DFT results

Q: What does r²SCAN+rVV10 give for a 3-atom Au cluster on bare β-Si3N4(0001) (lowest form found, unreacted with the surface) (remark: this method missed its lab check; the surface is metastable, as it has a lower form; the flat form isn't level)?
A: The −E$_{form}$ per atom of the adsorbed cluster, relative to isolated adatoms (positive = stable) is 0.62 eV, the single-atom removal energy, referenced to an isolated adatom on the surface is 0.87 eV, the energy per metal atom referenced to the bulk phase of the metal is 0.41 eV and the binding energy per atom relative to free atoms (positive = bound) is 3.41 eV.

Task: estimate the r2SCAN result for Ta$_{i}$ in sinoite (disilicon dinitride oxide) (remark: this charge state isn't settled).
Answer: Bader charge on Ta for defect charge state q = +2 1.48 e

Q: What does PBE0-D3(BJ)//ωB97X-D3(BJ) give for the gas-phase dissociative ionization e⁻ + AsH(OH) → AsH + OH⁺ + 2 e⁻ (remark: not checked against measurements)?
A: The thermochemical threshold E$_{th}$(0 K) is 16.17 eV.

Q: What does DD-PBE0 on HSE06 geometries give for N on O's site in HfO2 [Pca21] (charge +2, spin 1/2, on the O site with 3 Hf at a mean 2.10 Å, about C1 symmetry, nucleus: N with 1 O at 1.39 Å and 2 Hf at 2.10 to 2.20 Å, part of the defect and with the most spin) (remark: the electron may be partly the host's own)?
A: The ¹⁴N isotropic hyperfine coupling constant is 27.6 MHz, the ¹⁴N dipolar HFCC A$_{dip}$ (A∥ = A$_{iso}$ + 2A_dip) is 39.1 MHz, the ¹⁴N quadrupole coupling constant e²qQ/h is -7.09 MHz and the integrated spin magnetization in the atom's Voronoi volume is 0.753 electrons.

Task: estimate the r2SCAN result for an O atom (bonded to 1 In and 2 Ga; 2.58 Å from the defect) at interstitial H (charge +1; as a hydroxyl; nearest metals Ga at 2.4 Å, Ga at 2.7 Å, Zn at 2.7 Å, Ga at 2.8 Å and Ga at 3.2 Å) in amorphous InGaZnO$_{4}$ (a-InGaZnO$_{4}$) (remark: not checked against measurements; a learned potential made the glass; includes a lasting rearrangement of the glass; without the cell's charged background, about 0.2 eV higher per unit of positive charge; with the core hole its sign may differ).
Answer: initial-state oxygen 1s core-electron binding energy minus its mean value in the film without defects 0.55 eV and ΔE$_{B}$(O 1s, initial state) with respect to the same site in the defect-free cell 0.22 eV

Task: estimate the r²SCAN ΔSCF on r²SCAN+rVV10 geometries result for a surface O atom (bonded to H, and to Al of the adsorbate; accepting an H bond from O; 1.1 Å above the adsorbate-free surface's top heavy atom) beside reacted AlCl (turned into AlClHO (with OH from the slab, on O and Si)) on (101) face of alpha-cristobalite SiO$_{2}$ carrying 4.9 hydroxyls per square nanometre as single silanols (coverage 0.61 × 10¹⁴ cm⁻²) (remark: its lab check passed, but had no case like this; other products may be lower).
Answer: O 1s core ionization energy (relative to the vacuum level of the surface with no adsorbate, calibrated using one experimental peak) 537.92 eV, binding energy offset of the oxygen 1s photoemission peak from the substrate's own peak -0.06 eV, initial-state O 1s chemical shift referenced to the substrate signal -0.46 eV and relaxation contribution to the O 1s chemical shift with respect to the substrate peak 0.40 eV

Task: estimate the PBEsol result for interstitial N at the metastable form of the coincidence interface of Al-terminated θ-CuAl2(001) with Ta-terminated WC-type TaN(0001) (Γ = 1/1.08 atoms/nm², 3:15 interface supercell, twisted by 15°, TaN lattice strained 0.1% and -3.7%) (remark: the same calculation in r2SCAN missed its lab check; an idealized interface, with no sites tried inside the TaN; the clean interface may be only metastable; the conductor would break within itself first; the fracture surfaces are metastable).
Answer: ΔW$_{sep}$ per solute atom (Rice-Wang), solute on the TaN fracture surface, negative for embrittlement -1.00 eV

Q: What does HSE06+D3(BJ)//r²SCAN+rVV10 give for a cluster of 4 Au atoms on pristine, unpassivated wurtzite ZnO(10$\bar{1}$0) (no reaction with the surface) (remark: the same calculation in r2SCAN+rVV10 missed its lab check; a larger cell may hold a lower, longer shape)?
A: The energy of the heaped or upright form less the flat-lying form is 0.13 eV.

Q: What does LC-ωPBE-D3(BJ)/SMD//B3LYP-D4 give for the aqueous cleavage of the Al-N bond of Al(OH)2(H2O)-NHAl(OH)2(H2O) (a cluster model of AlN) by Cl⁻ (3 further explicit waters, etchant at 1 mol/L, a path on which the metal first binds the new group) (remark: this method missed its lab check; the metal has fewer neighbors than in many solids, so may react far more easily than its film; the metal may hold too few waters; ωB97M-V's barriers on metals are below measured ones; forms with a further bridge, which can be much lower, were left out)?
A: The Gibbs free energy of activation ΔG‡ at 25 °C for the greatest climb from the reactants or any previously reached minimum is 56.7 kJ/mol and the log10 of the pseudo-first-order Eyring rate constant per bond in s⁻¹ at 25 °C and 1 mol/L etchant is 2.9.

Task: estimate the RPBE//rev-vdW-DF2 result for the reaction HI* → H* + I* on Al-terminated θ-CuAl2(001) precovered with 13.7 O per nm² (A = 1.46 nm²) (remark: not checked against measurements; the surface itself rearranges; the layer rearranges into a lower form than its reference; an adsorbed state may be short-lived; the layer has a lower arrangement that the search missed; may include a further rebuilding of the surface).
Answer: ΔE$_{rxn}$ (species adsorbed separately) -2.80 eV

Q: What does r2SCAN give for an O atom (neighbours Ga at 1.87 Å (which has 4 O), Zn at 1.93 Å (4 O), Zn at 1.95 Å (4 O), In at 2.41 Å (5 O); 2.82 Å from the defect) at an O vacancy (charge +1; the missing O was bonded to 2 In, 1 Ga and 1 Zn; nearest metals In at 1.9 Å, Zn at 2.2 Å, In at 2.4 Å, Ga at 2.6 Å and Ga at 3.7 Å) in amorphous In-Ga-Zn oxide (In:Ga:Zn = 2:3:1) (remark: not checked against measurements; a learned potential made the glass; it may ionize in a larger cell; this form is never the stable one in HSE06)?
A: The A$_{iso}$(¹⁷O) is -115 MHz, the ¹⁷O hyperfine principal value (smallest in magnitude) is -105 MHz, the intermediate-magnitude principal component of the oxygen-17 hyperfine interaction is -105 MHz and the principal ¹⁷O hyperfine coupling constant of largest magnitude is -135 MHz.

Q: What does PBE0-D3(BJ)//ωB97X-D3(BJ) give for the gas-phase dissociative electron attachment e⁻ + SnPhCl3 → SnPhCl2 + Cl⁻ (remark: not checked against measurements)?
A: The thermochemical threshold E$_{th}$(0 K) is 0.17 eV.